Simulation summary

r2SCAN gives Ga at an Ru site in a-Ru46W28N26 (mean over sites) (remark: not checked against measurements; a learned potential made the glass; only 1 site gave a value; sites were chosen for an easy hop of the host's atom) a vacancy exchange barrier with a neighboring Ru vacancy of 0.21 eV and a vacancy-assisted diffusion activation energy measured from the Ru self-diffusion value (difference of migration barriers, less the binding to the vacancy) of -0.64 eV.